Simulation summary

With r²SCAN+rVV10, we obtain for a Zr atom (bonded to 4 Cl, and to 3 O of the surface) of intact adsorbed ZrCl4 on MgO(111) after surface hydroxylation, with 13.1 OH/nm² in bridging positions (coverage 1.09 per nm²) a shortest bond length Zr-Cl of 2.46 Å, a longest bond length Zr-Cl of 2.53 Å, a shortest bond length Zr-O (to the surface) of 2.24 Å, a longest bond length Zr-O (to the surface) of 2.30 Å and a height above the adsorbate-free surface's top heavy atom of 1.8 Å.